First-principles data

Calculations on the surface step Mo(acac)3* → Mo(CH$_{3}$C(O)CC(CH$_{3}$)O)(acac)2* + H* on a slab of Mo(110) carrying 24.0 preadsorbed B atoms per nm² (1.75 nm² cell, acac: acetylacetonate) with harmonic transition-state theory on RPBE//rev-vdW-DF2 (remark: the search may have missed a lower arrangement of the layer; may be too fast, as any rise to the separated fragments isn't counted; the reactant is unbound in this method, so this means little) yield a lg(k$_{fwd}$/s⁻¹) at 200 °C of 4.7, a lg(k$_{fwd}$/s⁻¹) at 300 °C of 6.2 and a lg(k$_{fwd}$/s⁻¹) at 400 °C of 7.2.
With harmonic transition-state theory on r2SCAN+rVV10//rev-vdW-DF2, we obtain for the reaction Ru(cymene)(tmm)* → Ru(cyclo[C(C(CH3)2)CHCHC(CH3)CHCH])(tmm)* + H* on Ru(0001) precovered with 3.8 NH per nm² (1.59 nm² cell, cymene: p-cymene, tmm: trimethylenemethane) (remark: the same calculation in rev-vdW-DF2 missed its lab check on clean surfaces' barriers; may be too fast, as any rise to the separated fragments isn't counted) a lg(k$_{fwd}$/s⁻¹) at 200 °C of 10.2, a lg(k$_{fwd}$/s⁻¹) at 300 °C of 10.8 and a lg(k$_{fwd}$/s⁻¹) at 400 °C of 11.1.